First-principles data

compound; symmetry; case; method; result
PdMnTe2; P-3m1; -0.5% strain applied along the [0001] axis; PBEsol; "cell length a 4.136 Å; c 5.664 Å; ρ 8.245 g/cm^3; average distance from each atom to its closest neighbor 2.769 Å; shortest bond length from Mn to its first coordination sphere 2.762 Å; distance from Mn to its farthest first-shell neighbor 2.832 Å"
AlIn2PSb2; C2/m; at 4 GPa; PBE; "cell length a 6.040 Å; b lattice parameter 5.732 Å; c 16.74 Å; ρ 6.089 g/cm^3; average distance from each atom to its closest neighbor 2.637 Å; shortest bond length from In to its first coordination sphere 2.708 Å"